DFT results

formula	space group	case	theory	mean outward shift of the defect site's first shell of neighbours [Å]	largest shift of a host atom [Å]
orthorhombic ordered Na0.5Li0.5AuGe	Imm2	neutral V_Au defect, 24-site supercell	DFT-PBEsol	0.037	0.165